Calculated properties

r2SCAN+rVV10 with HSE06 band edges gives trigonal Si₃N₄(101̄0) covered by MoN(101̄1) (remark: this method failed a lab check: a barrier's change between two metals on one substrate) an electron Schottky barrier of 4.44 eV and a hole Schottky barrier of 1.71 eV.

HSE06 + spin-orbit coupling gives ZnS0.1875Te0.8125/AlAs0.5625Sb0.4375 on InP(110) (remark: this method failed a lab check: barrier for electrons) a conduction band offset ΔE_c (positive if lower in ZnS₀.₁₈₇₅Te₀.₈₁₂₅) of -0.145 eV.

DFT (r2SCAN) gives Mo in place of Co at the interface of CoSi2(001) on Si(001), with half a plane of Co (0.84×10¹⁴ per cm²) (remark: another sort of site lies lower; the contact is strongly strained; an idealized interface; this method failed its lab check) a bulk-to-interface segregation energy ΔE_seg (CoSi₂ bulk reference) of -0.94 eV.

r2SCAN+rVV10 predicts that the CoSi₂(111)/KI(100) interface has a shortest nearest-neighbor distance across the interface of 3.20 angstrom and an interface dipole of 0.96 eV.

r2SCAN+rVV10 with HSE06 band edges predicts that TiO₂(100) (P4₂/mnm) deposited on GeSe(100) has a valence band offset ΔE_v (positive if lower in GeSe) of -2.74 eV and a conduction band offset ΔE_c (positive if lower in GeSe) of -0.70 eV.

r2SCAN+rVV10 gives the Ti₃InN(100)/KMgH₃(100) interface a shortest nearest-neighbor distance across the interface of 1.96 angstrom and an interface dipole of 2.04 eV.

r2SCAN with HSE06 band edges predicts that a Rh₂P contact on InAlAs₂(001) (remark: this method failed its lab check) has an electron Schottky barrier of 0.75 eV and a hole Schottky barrier of 0.61 eV.

r2SCAN+rVV10 predicts that Fd-3m Pd13Te3(100) on Fm-3m SrSe(100) (remark: this method failed a lab check: work of separation) has a W_sep of 1.17 J m⁻².

r2SCAN+rVV10 with HSE06 band edges gives Nb₂O₅(100) deposited on MgTi₂O₅(001) a valence band offset ΔE_v (positive if lower in MgTi₂O₅) of -0.24 eV and a conduction band offset ΔE_c (positive if lower in MgTi₂O₅) of -0.58 eV.

DFT (r2SCAN) predicts that Ni2Ge on InAlP2(001) has an interfacial energy σ of 0.92 J m⁻².

r2SCAN+rVV10 gives Pm-3m TbMg(100) on C2/m In2Ge2O7(110) (remark: this method failed a lab check: work of separation) a W_sep of 4.10 J m⁻².

r2SCAN+rVV10 with HSE06 band edges predicts that PbBrF(001) deposited on HfPdSn(100) has a valence band offset ΔE_v (positive if lower in HfPdSn) of -2.86 eV.

r2SCAN+rVV10 gives P-4m2 Si3Ge(110) [diamond structure (100)] on I4/mmm BaO2(001) a W_sep of 1.89 J m⁻², a shortest nearest-neighbor distance across the interface of 1.55 angstrom and an interface dipole of 0.37 eV.

r2SCAN+rVV10 predicts that Fm-3m LaTe(100) on P213 RuSi(100) (remark: this method failed a lab check: work of separation) has a W_sep of 2.64 J m⁻².

r2SCAN+rVV10 gives Im-3m Nb(100) on P21/c La2SiO5(100) a shortest nearest-neighbor distance across the interface of 2.10 angstrom and an interface dipole of 2.30 eV.

When Ta on SiC (4H) is measured, the Schottky barrier for electrons is 1.1 eV (film, (0001) face, n-type, I-V). r2SCAN+rVV10 with HSE06 band edges predicts that Ta(110) in contact with SiC(101̄0) (4H structure) has an electron Schottky barrier of 1.53 eV.

r2SCAN with hybrid band edges predicts that a-Ti₀.₇Ga₀.₃O₁.₈₅/Ge (remark: a learned potential made the glass; this method failed its lab check) has a ΔE_c (barrier for electrons) of 1.194 eV and a ΔE_v (barrier for holes) of 3.208 eV.

r2SCAN+rVV10 predicts that the tetragonal YSi₂(103)/trigonal GeO₂(101̄0) interface has a shortest nearest-neighbor distance across the interface of 1.67 angstrom and an interface dipole of -0.94 eV.

DFT (r2SCAN) gives amorphous SiO₂/predominantly crystalline HfO₂ with an oxide layer of 75% barium and 25% niobium (remark: a learned potential made the glass) a threshold-voltage change (ΔV_TH) of -1.180 V, an increase in stack thickness of 3.149 angstrom and an excess energy per cation over the crystalline oxide of -1.322 eV.

r2SCAN+rVV10 gives I4/mcm Fe2B(101) on I4/mcm BaTe2(112) (remark: this method failed a lab check: work of separation) a W_sep of 1.44 J m⁻².

r2SCAN+rVV10 with HSE06 band edges predicts that Cd(0001) in contact with BN(0001) (layered boron nitride structure) has an electron Schottky barrier of 2.60 eV.

DFT (r2SCAN) predicts that a-B₀.₅Ti₀.₅O₁.₀₇N₀.₄₆/SiGe₃ (remark: a learned potential made the glass; this method failed its lab check) has an insulator mass density ρ of 2.758 g/cm³ and an ion-clamped dielectric constant of the insulator of 4.264.

r2SCAN+rVV10 predicts that the TaRu(101)/CdZnTe₂(112) [zincblende (110)] interface (remark: this method failed a lab check: work of separation) has a W_sep of 1.70 J m⁻².

r2SCAN with HSE06 band edges gives a TaPt₂ contact on diamond(111) (remark: this method failed its lab check) an electron Schottky barrier of 4.15 eV and a hole Schottky barrier of 1.14 eV.

DFT (r2SCAN) gives a Sc₅Si₃ contact on Si(111), with segregated P an interfacial energy σ of 0.01 J m⁻².

r2SCAN+rVV10 predicts that Fm-3m LaSb(100) on Fm-3m PbF2(110) (remark: this method failed a lab check: work of separation) has a W_sep of 0.78 J m⁻².

hybrid DFT (HSE06) predicts that InAs(100) deposited on ZnSnAs₂(100), fit 3 (remark: not checked against measurements) has a valence band offset ΔE_v (positive if lower in ZnSnAs₂) of -0.16 eV and a conduction band offset ΔE_c (positive if lower in ZnSnAs₂) of -0.54 eV.

DFT (r2SCAN) gives the largely disordered Y₃Mo/a-Al₂O₃ interface (remark: a learned potential made the glass) a work function of the separated electrode of 2.911 eV and a W_sep (unrelaxed) of 4.700 J m⁻².

r2SCAN with HSE06 band edges predicts that a Li contact on InGaP₂(110) (remark: this method failed a lab check: a barrier's change between two contacts on one III–V crystal; this method failed a lab check: a barrier's change between two nitrides or other such compounds on Si or Ge) has an electron Schottky barrier of -0.16 eV and a hole Schottky barrier of 1.89 eV.

HSE06 + spin-orbit coupling predicts that AlN/Al0.8125Ga0.1875N on Al0.625Ga0.375N(0001) has a conduction band offset ΔE_c (positive if lower in AlN) of -0.363 eV, a calculated energy gap of AlN of 5.426 eV and a calculated energy gap of Al₀.₈₁₂₅Ga₀.₁₈₇₅N of 4.990 eV.

DFT (r2SCAN) predicts that a VIr₃ contact on 3C-SiC(110) has an interfacial energy σ of 2.30 J m⁻².

r2SCAN+rVV10 predicts that TiN(001) in contact with ReB₂(112̄0) (rhenium diboride structure) has a W_sep of 2.78 J m⁻², a work of adhesion (capped at twice the metal surface energy) of 2.78 J m⁻², an equilibrium contact angle of 56 degrees and an interlayer distance at the interface of 2.11 angstrom.